Computed values

The B_i^× defect in Al8YZr3 [#160] (36-atom cell) was studied in HSE06, where its average DOS within approximately ±0.4 eV of the Fermi level equals 0.324 states/eV per atom.
Within r²SCAN+D3(BJ), the V_Se^× defect in In4Sb3Se [#121] (32-atom cell) is found to have an average DOS within approximately ±0.4 eV of the Fermi level of 0.161 states/eV per atom.
The Au_i^× defect in Au2Ge3Sr2 [#11] (28-atom cell) was studied in optB88-vdW, where its average DOS within approximately ±0.4 eV of the Fermi level equals 0.346 states/eV per atom.
Within r2SCAN, CHfNZr [#156] is found to have an average DOS within approximately ±0.4 eV of the Fermi level of 0.217 states/eV per atom.
Within HSE06, the Mn_Ti defect in calcite-type BO3Ti (1 in 8) is found to have an average DOS within approximately ±0.4 eV of the Fermi level of 0.003 states/eV per atom, a total spin moment m_s of the cell of 11 μB and a largest on-site spin moment of 4.484 μB.
Within r²SCAN+SOC, the Ge_V^× defect (6-fold site) in GaGe2V5 [#15] (32-atom cell) is found to have an average DOS within approximately ±0.4 eV of the Fermi level of 0.755 states/eV per atom.
Within PBEsol, the V_Zn^× defect (8-fold site) in Au4Ca2SnZn3 [#115] (30-atom cell) is found to have an average DOS within approximately ±0.4 eV of the Fermi level of 0.410 states/eV per atom.
Within HSE06, AgCrPd14 [#123] is found to have an average DOS within approximately ±0.4 eV of the Fermi level of 0.599 states/eV per atom, a spin polarization near the Fermi level of -54.63 % and a largest on-site spin moment of 3.543 μB.
The V_Al^× defect (14-fold site) in Al4IrNiRu2 [#166] (32-atom cell) was studied in BLYP, where its average DOS within approximately ±0.4 eV of the Fermi level equals 0.347 states/eV per atom.
ILi2NiO6 [#146] was studied in LDA, where its average DOS within approximately ±0.4 eV of the Fermi level equals 0.370 states/eV per atom, its spin polarization near the Fermi level equals 37.41 % and its largest on-site spin moment equals 0.659 μB.
Within BEEF-vdW, the Cd_Pd defect (site 1 of 6) in Co4Pd3 [#156] (5.56% Cd) is found to have an average DOS within approximately ±0.4 eV of the Fermi level of 1.069 states/eV per atom, a spin polarization near the Fermi level of -70.52 %, a total spin moment m_s of the cell of 47.39 μB and a largest on-site spin moment of 1.961 μB.
The Rh_Co defect (site 2 of 3) in B4Co5La2 [#69] (1 in 15) was studied in r2SCAN, where its average DOS within approximately ±0.4 eV of the Fermi level equals 0.425 states/eV per atom.
A neutral Ni vacancy (8-fold site) in YNi4Ga6 [P-6m2] (33-atom cell) was studied in MS-PBEl, where its average DOS within approximately ±0.4 eV of the Fermi level equals 0.383 states/eV per atom.
Within r2SCAN, MgPt3 [#65] is found to have an average DOS within approximately ±0.4 eV of the Fermi level of 0.635 states/eV per atom.
Mn5Si3-type Nb5Si3 was studied in SOGGA, where its average DOS within approximately ±0.4 eV of the Fermi level equals 0.714 states/eV per atom.
The Ni_Au defect in AuBi2La [#129] (1 in 8) was studied in PBEsol, where its average DOS within approximately ±0.4 eV of the Fermi level equals 0.490 states/eV per atom.
Within r2SCAN, Cr2Mn3V [#123] (remark: doubtful: the cells may be in different spin or electronic states, so their differences needn't come from the stated change) is found to have an average DOS within approximately ±0.4 eV of the Fermi level of 1.188 states/eV per atom.
Within r²SCAN+rVV10, MnAsSe4 [P-1] is found to have an average DOS within approximately ±0.4 eV of the Fermi level of 0.307 states/eV per atom, a spin polarization near the Fermi level of 11.62 % and a largest on-site spin moment of 3.166 μB.
Within r2SCAN, AlFe14Si [#123] is found to have an average DOS within approximately ±0.4 eV of the Fermi level of 0.581 states/eV per atom, a spin polarization near the Fermi level of -38.96 % and a largest on-site spin moment of 2.800 μB.
The Rb_Sr defect in orthorhombic CuO2Sr (1 in 8) was studied in r2SCAN, where its average DOS within approximately ±0.4 eV of the Fermi level equals 0.164 states/eV per atom.
CSi4 [#141] was studied in PBEsol, where its average DOS within approximately ±0.4 eV of the Fermi level equals 0.139 states/eV per atom.
Within PBEsol, Ba2CaPd3Bi4 [P-4m2] is found to have an average DOS within approximately ±0.4 eV of the Fermi level of 0.461 states/eV per atom.
Within r2SCAN, AlGaLiSc2 [#26] is found to have an average DOS within approximately ±0.4 eV of the Fermi level of 0.686 states/eV per atom and a ΔH_mix relative to Sc2LiGa2 (P4/mbm) and Sc2LiAl2 (P4/mbm) of -0.521 meV atom⁻¹.
The P_Te defect in InLa5Te4 [#87] (1 in 16) was studied in HSEsol, where its average DOS within approximately ±0.4 eV of the Fermi level equals 0.354 states/eV per atom.